First-principles data

Task: estimate the CHGNet 0.3.0 (machine-learned potential) result for hexagonal AlC₂V₄Zn (space group P6̄m2, hexagonal) (+2% uniaxial strain along [1-100]).
Answer: mean atomic volume 12.2 Å³ per atom